Calculated properties

Ru(0001)-p(2×2)-O (θ = 1/4, hcp sites), In atom (in CH3In; bonded to C, and to 3 Ru of the surface) of reacted InMe3 (split into CH3In (on Ru) and 2 × CH3 (on Ru)), surface concentration Γ = 0.99 nm⁻²
functional: r2SCAN ΔSCF on r2SCAN+rVV10 geometries
remark: not checked against measurements; other products may be lower
core-level In 3d5/2 binding-energy shift (relative to In bonded to 3 C in gaseous InMe3, after adding the adsorbate-free surface's work function): -1.28 eV
initial-state part of the In 3d5/2 shift (relative to In bonded to 3 C in gaseous InMe3, after adding the adsorbate-free surface's work function): 1.86 eV
final-state (screening) part of the In 3d5/2 shift (relative to In bonded to 3 C in gaseous InMe3, after adding the adsorbate-free surface's work function): -3.14 eV

adatom of H on the Se face on free-standing monolayer WSSe (Janus 2H)
functional: rev-vdW-DF2
remark: the same atoms are lower as another defect; such values missed their lab check
transition level above valence band (+1/0): 0.62 eV
transition level below conduction band (+1/0): 1.12 eV
transition level relative to the vacuum level (+1/0): -5.02 eV
transition level above valence band (0/-1): 1.35 eV
transition level below conduction band (0/-1): 0.39 eV
transition level relative to the vacuum level (0/-1): -4.29 eV

dissociation of adsorbed N₂H₄ into adsorbed NH₂NH and H on the Ir(111) surface precovered with 1.2 MeCp ligands per nm², lateral cell area: 1.61 nm²
functional: harmonic transition-state theory on r2SCAN+rVV10//rev-vdW-DF2
remark: the same calculation in rev-vdW-DF2 missed its lab check on clean surfaces' barriers; any barrier to entering the layer is left out
log10 of the reaction probability per collision from the gas (300 °C, if the layer doesn't block it): 0.0

zinc-blende InAs (F-43m), S on As's site
functional: r2SCAN+rVV10 with HSE06 band edges + a hydrogenic model with r2SCAN's band mass
remark: spin-orbit coupling matters here, and is left out; this method missed its lab check
transition level above valence band (+1/0): 0.42 eV
transition level below conduction band (+1/0): 0.00 eV

non-crystalline SiO₂ with 4.1 surface OH groups per square nanometer, tris(dimethylamino)silane adsorbed, slab cell with a surface area of 1.45 nm²
functional: ωB97M-V//r2SCAN+rVV10
remark: not checked against measurements; one patch of a glass that a learned potential made; the slab has a lower form
molecular adsorption energy (negative if bound): -1.24 eV

AlCl3 adsorbed on Al-terminated RuAl(100) precovered with 3.1 (Cp) per nm², lateral cell area: 1.61 nm²
functional: RPBE//rev-vdW-DF2
remark: the same calculation in rev-vdW-DF2 missed its lab check on clean surfaces; an adsorbed state may be short-lived; the clean surface's cell may differ in width; it binds differently on the clean surface
change in adsorption energy from the clean surface (positive if weaker): 1.20 eV

corundum (Al₂O₃), interstitial chromium
functional: HSE06
remark: a lower state may be missing; the guest may have taken a host atom's site; less sure for a partly filled d or f shell; the host's gap may be too narrow; this method missed its lab check
transition level above valence band (+3/+2): 3.74 eV
transition level below conduction band (+3/+2): 4.37 eV

wz-AlN with a cation-site Gd concentration of 16.7%, ε = -1% (biaxial), (0001) film, Al₄₀Gd₈N₄₈ SQS supercell, collective wurtzite-to-wurtzite inversion via the layered-hexagonal geometry
functional: PBEsol
remark: not checked against measurements
switching barrier: 452.6 meV per formula unit
energy of the reversed state relative to the start, with the dopants left in place: 7.3 meV per formula unit